Computed values

| Crystal | Space group | System | Method | Result |
|---|---|---|---|---|
| YSc$_2$InN$_4$ (yttrium scandium indium nitride) | I$\bar{4}$m2, tetragonal | -2% uniaxial strain along [001] | DFT-PBEsol | lowest zone-centre optic mode frequency (negative when imaginary) 130.1 cm⁻¹ |
| TiSi$_3$Ge$_4$ | P$\bar{4}$3m, cubic | - | SevenNet-0 (machine-learned potential) | volume per atom 22.9 A^3/atom |
| GeC$_3$O$_8$ | C2, monoclinic | - | DFT-PBEsol | theoretical E$_g$^dir 4.200 eV |
| Bi$_2$CoNiO$_6$ (bismuth cobalt nickel oxide) | P4mm, tetragonal | -1% uniaxial strain along [001] | rev-vdW-DF2 | mean lateral strain ε$_{lat}$ 0.208 % |